DFT results

With scalar-relativistic Hartree-Fock, we obtain for a free pair of neutral germanium and bismuth atoms (lowest-lying state found, measured from the free-atom dissociation limit) (remark: not checked against measurements; lacks spin-orbit coupling, which matters here) an interaction energy (1.1 Å apart) of 145.3 eV, an interaction energy (1.2 Å apart) of 93.51 eV, an interaction energy (1.3 Å apart) of 61.12 eV, an interaction energy (1.4 Å apart) of 40.33 eV, an interaction energy (1.5 Å apart) of 26.65 eV and an interaction energy (1.6 Å apart) of 17.51 eV.

Calculations on a free pair of neutral vanadium and silver atoms (lowest-lying state found, measured from the free-atom dissociation limit) with scalar-relativistic ωB97M-V (remark: not checked against measurements) yield an interaction energy (0.6 Å apart) of 1006.8 eV, an interaction energy (0.7 Å apart) of 560.6 eV, an interaction energy (0.8 Å apart) of 326.9 eV, an interaction energy (0.9 Å apart) of 199.5 eV, an interaction energy (1 Å apart) of 125.6 eV and an interaction energy (1.1 Å apart) of 80.55 eV.

With scalar-relativistic PBE0, we obtain for a free pair of neutral boron and scandium atoms (lowest-lying state found, measured from the free-atom dissociation limit) (remark: not checked against measurements) an interaction energy (0.8 Å apart) of 59.82 eV, an interaction energy (0.9 Å apart) of 34.31 eV, an interaction energy (1 Å apart) of 19.82 eV, an interaction energy (1.1 Å apart) of 11.69 eV, an interaction energy (1.2 Å apart) of 7.042 eV and an interaction energy (1.3 Å apart) of 4.172 eV.

Calculations on a free pair of neutral calcium and platinum atoms (lowest-lying state found, measured from the free-atom dissociation limit) with scalar-relativistic PBE0 (remark: not checked against measurements; lacks spin-orbit coupling, which matters here) yield an interaction energy (1 Å apart) of 144.1 eV, an interaction energy (1.1 Å apart) of 89.35 eV, an interaction energy (1.2 Å apart) of 55.20 eV, an interaction energy (1.3 Å apart) of 33.46 eV, an interaction energy (1.4 Å apart) of 19.59 eV and an interaction energy (1.5 Å apart) of 10.78 eV.

With scalar-relativistic r2SCAN, we obtain for a free pair of neutral neon and silver atoms (lowest-lying state found, measured from the free-atom dissociation limit) (remark: not checked against measurements) an interaction energy (1.1 Å apart) of 50.88 eV, an interaction energy (1.2 Å apart) of 32.36 eV, an interaction energy (1.3 Å apart) of 20.53 eV, an interaction energy (1.4 Å apart) of 13.05 eV, an interaction energy (1.5 Å apart) of 8.346 eV and an interaction energy (1.6 Å apart) of 5.380 eV.

With scalar-relativistic Hartree-Fock, we obtain for an isolated pair of neutral O and Ti atoms (lowest electronic state found, relative to the separate atoms) (remark: not checked against measurements) an interaction energy (0.4 Å apart) of 793.2 eV, an interaction energy (0.45 Å apart) of 587.4 eV, an interaction energy (0.5 Å apart) of 432.9 eV, an interaction energy (0.6 Å apart) of 231.1 eV, an interaction energy (0.7 Å apart) of 125.3 eV and an interaction energy (0.8 Å apart) of 68.93 eV.

Calculations on a free pair of neutral silicon and calcium atoms (lowest-lying state found, measured from the free-atom dissociation limit) with scalar-relativistic r2SCAN (remark: not checked against measurements) yield an interaction energy (1.6 Å apart) of 6.314 eV, an interaction energy (1.8 Å apart) of 2.737 eV, an interaction energy (2 Å apart) of 0.741 eV, an interaction energy (2.2 Å apart) of -0.555 eV and an interaction energy (2.4 Å apart) of -1.523 eV.

Calculations on a free pair of neutral neon and titanium atoms (lowest-lying state found, measured from the free-atom dissociation limit) with scalar-relativistic LDA (remark: not checked against measurements) yield an interaction energy (0.4 Å apart) of 977.0 eV, an interaction energy (0.45 Å apart) of 707.5 eV, an interaction energy (0.5 Å apart) of 510.9 eV, an interaction energy (0.6 Å apart) of 277.4 eV, an interaction energy (0.7 Å apart) of 161.9 eV and an interaction energy (0.8 Å apart) of 101.2 eV.

With scalar-relativistic r2SCAN, we obtain for an isolated pair of neutral Sc and In atoms (lowest electronic state found, relative to the separate atoms) (remark: not checked against measurements) an interaction energy (0.3 Å apart) of 6930.7 eV, an interaction energy (0.35 Å apart) of 4667.9 eV, an interaction energy (0.4 Å apart) of 3273.2 eV, an interaction energy (0.45 Å apart) of 2369.2 eV, an interaction energy (0.5 Å apart) of 1764.5 eV and an interaction energy (0.6 Å apart) of 1014.5 eV.

With scalar-relativistic LDA, we obtain for a free pair of neutral aluminum and cobalt atoms (lowest-lying state found, measured from the free-atom dissociation limit) (remark: not checked against measurements) an interaction energy (1.6 Å apart) of 0.142 eV, an interaction energy (1.8 Å apart) of -2.148 eV and an interaction energy (2 Å apart) of -2.939 eV.

With scalar-relativistic ωB97M-V, we obtain for a free pair of neutral calcium and gallium atoms (lowest-lying state found, measured from the free-atom dissociation limit) (remark: not checked against measurements) an interaction energy (1.1 Å apart) of 66.30 eV, an interaction energy (1.2 Å apart) of 44.68 eV, an interaction energy (1.3 Å apart) of 30.50 eV, an interaction energy (1.4 Å apart) of 21.19 eV, an interaction energy (1.5 Å apart) of 15.02 eV and an interaction energy (1.6 Å apart) of 10.85 eV.

Calculations on an isolated pair of neutral S and Y atoms (lowest electronic state found, relative to the separate atoms) with scalar-relativistic Hartree-Fock (remark: not checked against measurements) yield an interaction energy (0.2 Å apart) of 11404.5 eV, an interaction energy (0.25 Å apart) of 6984.6 eV, an interaction energy (0.3 Å apart) of 4560.6 eV, an interaction energy (0.35 Å apart) of 3156.5 eV, an interaction energy (0.4 Å apart) of 2284.4 eV and an interaction energy (0.45 Å apart) of 1662.0 eV.

With scalar-relativistic ωB97M-V, we obtain for a free pair of neutral arsenic and selenium atoms (lowest-lying state found, measured from the free-atom dissociation limit) (remark: not checked against measurements) an interaction energy (2 Å apart) of -2.997 eV.

With scalar-relativistic MP2, we obtain for a free pair of neutral chlorine and tellurium atoms (lowest-lying state found, measured from the free-atom dissociation limit) (remark: not checked against measurements) an interaction energy (0.9 Å apart) of 230.5 eV, an interaction energy (1 Å apart) of 154.8 eV, an interaction energy (1.1 Å apart) of 105.3 eV, an interaction energy (1.2 Å apart) of 71.03 eV, an interaction energy (1.3 Å apart) of 46.88 eV and an interaction energy (1.4 Å apart) of 30.00 eV.

Calculations on a free pair of neutral nitrogen and bromine atoms (lowest-lying state found, measured from the free-atom dissociation limit) with scalar-relativistic PBE0 (remark: not checked against measurements) yield an interaction energy (1.5 Å apart) of -1.167 eV and an interaction energy (1.6 Å apart) of -2.107 eV.

With scalar-relativistic MP2, we obtain for a free pair of neutral nitrogen and bismuth atoms (lowest-lying state found, measured from the free-atom dissociation limit) (remark: not checked against measurements) an interaction energy (0.7 Å apart) of 317.8 eV.